First-principles data

Task: estimate the r2SCAN+U result for a neutral Sb vacancy in Ba3FeO7Sb (space group I4mm, No. 107) (μ_Sb at the Sb-rich limit).
Answer: defect formation energy 7.38 eV

Task: estimate the DFT-r2SCAN result for a neutral Sc vacancy in Cu4ScSn (space group F-43m, No. 216) (μ_Sc at the Sc-rich limit).
Answer: defect formation energy 0.53 eV

Task: estimate the DFT-r2SCAN result for a neutral Se vacancy in ordered ZnSe0.875S0.125 (space group F-43m, No. 216) (Wyckoff position 4a at (0, 0, 0), Se-rich limit).
Answer: defect formation energy 3.84 eV

Q: What does DFT-r2SCAN give for a neutral H vacancy in alpha-aluminium oxide hydroxide (μ_H at the H-rich limit)?
A: The defect formation energy is 3.10 eV.

Q: What does DFT-r2SCAN give for a neutral Rh vacancy in NiRhSn2Sr (space group P4/nmm, No. 129) (μ_Rh at the Rh-rich limit)?
A: The defect formation energy is 1.38 eV.

Task: estimate the DFT-r2SCAN result for a neutral O vacancy in Zn2SiO4 (space group R-3) (site 18f at 0.0 0.32 0.75, O-rich).
Answer: defect formation energy 5.11 eV

Q: What does r2SCAN+rVV10 give for a neutral Sn vacancy in chalcopyrite cadmium tin diarsenide (space group I-42d, No. 122) (μ_Sn at the Sn-rich limit) (remark: ends as As on Sn's site beside a vacancy of As)?
A: The defect formation energy is 1.96 eV.

Q: What does DFT-r2SCAN give for a neutral Ba vacancy in BaCuO7V2 (space group Pnma, No. 62) (μ_Ba at the Ba-rich limit)?
A: The defect formation energy is 9.90 eV.

Task: estimate the r2SCAN+rVV10 result for a neutral Te vacancy in Td-tungsten(IV) telluride (Wyckoff position 2a at (0, 0.66, 0.09), Te-rich limit).
Answer: defect formation energy 2.28 eV

Task: estimate the DFT-r2SCAN result for a neutral C vacancy in C2SiTi4 (space group Cmcm, No. 63) (μ_C at the C-rich limit).
Answer: defect formation energy 2.52 eV

Q: What does DFT-r2SCAN give for a neutral Sm vacancy in Ir2Si2Sm3 (space group Cmcm, No. 63) (8f (0, 0.27, 0.6), under samarium-rich growth conditions)?
A: The defect formation energy is 3.34 eV.

Task: estimate the DFT-r2SCAN result for a neutral Ru vacancy in FeSi-type ruthenium monosilicide (space group P2_13, No. 198) (μ_Ru at the Ru-rich limit).
Answer: defect formation energy 1.63 eV